At the DFT (r2SCAN) level, NdNi₂Si₂ in I4/mmm shows a calculated density of 6.77 g/cm³ and a D(E_F) of 0.61 per eV per atom.
At the r2SCAN+rVV10 level, MgZn₂(CO₃)₃ in C2/c shows a calculated density of 4.03 g/cm³, an energy relative to competing phases of 0 meV atom⁻¹ and an atomization energy per atom of 5.43 eV/atom.
According to optB86b-vdW, Sc₂CI₂ in R3̄m has a calculated density of 5.16 g/cm³ and an energy relative to competing phases of 25 meV atom⁻¹.
According to DFT (r2SCAN), ilmenite-type MgGeO3 in R-3 has a calculated density of 4.96 g/cm³, an energy relative to competing phases of 9 meV atom⁻¹ and an atomization energy per atom of 5.16 eV/atom. When it is measured, the density is 4.97 g/cm³ (ilmenite).
According to DFT (r2SCAN), KCdPO₄ in P6₃ has a calculated density of 3.62 g/cm³, an energy relative to competing phases of 28 meV atom⁻¹ and an atomization energy per atom of 4.56 eV/atom.
According to DFT (r2SCAN), ScHfF₇ in P4₂nm has a calculated density of 4.78 g/cm³, an energy relative to competing phases of 21 meV atom⁻¹ and an atomization energy per atom of 5.97 eV/atom.
At the DFT-PBE level, Ti₃Sn₂C₂ in P3̄m1 shows a calculated density of 6.30 g/cm³, an energy relative to competing phases of 52 meV atom⁻¹, an atomization energy per atom of 6.04 eV/atom and a D(E_F) of 0.21 per eV per atom.
According to DFT (r2SCAN), BaPtIn in P4/nmm has a calculated density of 8.85 g/cm³, an energy relative to competing phases of 58 meV atom⁻¹, an atomization energy per atom of 4.13 eV/atom and a D(E_F) of 0.47 per eV per atom.